First-principles data

lanthanum bismuth indium oxide (LaBiIn2O6) in Pmn2_1, No. 31 | PBEsol+D3 (remark: doubtful: it includes the strain energy of another functional's geometry) | ΔE_mix vs. Pnma BiInO3 and Pnma LaInO3 -6.819 meV atom⁻¹